a mean-field microkinetic model on r2SCAN+rVV10//rev-vdW-DF2 (worse than guessing on published processes) run on thermal ALD of Ir on Ir(211) from Ir(EtCp)(cod), then H2O, doses: 10 Pa for 2 s then 100 Pa for 10 s, with 5 s purges, cod: 1,5-cyclooctadiene (remark: this model missed its lab check; every site acts as a step edge in the model; the precursor already loosens a ligand as it lands; the model has no sink for the precursor's carbon, so any that stays limits growth; no growth of Ir, with solid C favoured; that may be false, as this functional puts deposition too far uphill) finished: net Ir growth per cycle (100 °C) = 0.00 atoms/nm², net Ir growth per cycle (200 °C) = 0.00 atoms/nm², net Ir growth per cycle (300 °C) = 0.00 atoms/nm²